At the r2SCAN+rVV10 level, Hg3Cd8ReTe12 (P1, triclinic) shows a volume of 34 Å³/atom.
At the r²SCAN level, a neutral Zr vacancy defect (Vac_Zr) in MoSi2-type Zr2Pd shows a change of the net moment by a vacancy of 2.63 μB.
According to r²SCAN, a neutral Zr vacancy in ZrTi5C3 (C2/m) (Zr-rich) has a defect formation energy of 4.6 eV.
At the RPBE level, ScRh3Ga2(010) surface (Cmmm, orthorhombic) (remark: on (010)) shows a barrier to splitting gaseous O2 in RPBE of 0.00 eV.
According to HSE06, Ba7SrNb4V4O24 (I-42m, tetragonal) has a volume of 13 Å³/atom.
At the HSE06 level, NaLa(SO4)2 (P-1, triclinic) shows a net moment of 0.0 μB/atom.
At the r²SCAN level, a neutral Ga vacancy defect (Vac_Ga) in LaAu6Ga4 (P-6m2, hexagonal) (Ga-rich) shows a defect formation energy of 0.9 eV.
At the the study of a defect (r2SCAN, against HSE06's band edges) level, a N dopant on a Si site (N_Si) in pure-silica zeolite A (SiO2) shows a defect's formation energy in mid-gap, under the growth that favours it of 7.83 eV.
According to r²SCAN, NaAg7Cd16Ga8S32(110) surface (Cm, monoclinic) has a surface energy of 0.4 J/m2.
According to r2SCAN+rVV10, against HSE06's band edges, N at an interstitial site (N_i) in In3GaSb4 (I-42m, tetragonal) has a defect's donor level, below the conduction-band bottom of 0.08 eV, a defect's acceptor level, above the valence-band top of 0.35 eV and a defect's deepest level, from the nearer band edge of 0.08 eV.
At the r²SCAN level, Th2PdZn16(10-11) surface (R3m, rhombohedral) shows a surface energy of 1.4 J/m2.
At the r2SCAN+rVV10 level, Na2Cu(C3H2O3N3)4·6H2O (P-1, triclinic) (remark: the magnetic order is undecided) shows a net moment of 0.0 μB/atom.
At the r²SCAN level, N at an interstitial site (N_i) in TaNi6Al (P63/mmc, hexagonal) shows a binding energy of one added N atom of -0.95 eV, a volume that one added N atom takes up of 8.4 Å³ and a change of the cell's net moment with one N atom added of 0.00 μB.
According to r2SCAN+rVV10, ScTiGe4(111) surface (Amm2, orthorhombic) has a surface energy of 1.4 J/m2.
At the r²SCAN level, Nb4NiBi2 (I4/mcm, tetragonal) shows an elongation of the equilibrium shape of 1.93, a flatness of the equilibrium shape of 1, a share of the equilibrium shape on its main form of face of 70.5 %, a mean surface energy of the equilibrium shape of 1.03 J/m², a formation energy of a 5 nm particle of 0.100 eV per atom and a sphericity of the equilibrium shape of 0.84.
According to the study of a defect (r2SCAN, against HSE06's band edges), interstitial Cd in CoSbS (P213) has a defect's formation energy in mid-gap, under the growth that favours it of 6.27 eV and an interstitial's formation energy in mid-gap, from its element of 5.17 eV.
At the r²SCAN level, SrFe31 (Fm-3m, cubic) shows an energy of formation of 0.2 eV/atom.
In experiments on Mo2C (phase not stated), the bulk modulus is 307 GPa. According to r²SCAN, Mo2C (P-31m, trigonal) has a bulk modulus of 311 GPa.
At the r2SCAN+rVV10 level, Ca2AgSbO6 (P21/c, monoclinic) shows a shear modulus of 48 GPa and a Young's modulus of 125 GPa.
At the PET-MAD, on structures that it relaxed and DFT didn't level, HfCo3Si2(100) surface (C2/m, monoclinic) (remark: on the second side of (100), with the saddle 0.65 eV below the gas) shows a barrier to splitting gaseous H2O by a learned potential, which relaxed the structures of 0.00 eV.
At the r2SCAN+rVV10 level, MgMnTe2 (P-3m1) shows a shear modulus of 25 GPa and a Young's modulus of 65 GPa.
According to HSE06, YSc3O6 (P21/m, monoclinic) has a computed least direct gap of 4.26 eV and a computed band gap with spin-orbit coupling of 4.26 eV.
According to r2SCAN+rVV10, Mo2SeS3 (P21/m, monoclinic) has a shear modulus of 38 GPa and a Young's modulus of 92 GPa.
At the r²SCAN level, Cu3Ag(001) surface (P4/nmm, tetragonal) shows a work function of 4.3 eV.